Compound; Functional; Shortest interatomic distance to Cu at the equilibrium adsorption site (lowest in energy) [Å]; Adsorption height at the most stable site, measured from the clean surface's topmost atom [Å]; Bader charge at the lowest-energy site [e]; abs(ms) of the adatom from Hirshfeld partitioning, lowest-energy adsorption site [μB]
Ta/Cu(111) (single adatom, 1.5% biaxial compression); r²SCAN+rVV10; 2.38; 1.82; 0.68; 1.81